{"formula": "BaRhIn4", "sg": "Cmcm", "xc": "r²SCAN", "interband ε2 (0.5 eV)": 108, "interband ε2 (0.75 eV)": 61, "interband ε2 (1 eV)": 41, "interband ε2 (1.25 eV)": 30, "interband ε2 (1.5 eV)": 25, "interband ε2 (2 eV)": 15}
{"formula": "CsTi3F9", "sg": "C2/m", "xc": "r²SCAN+U", "energy of formation [eV/atom]": -3.5}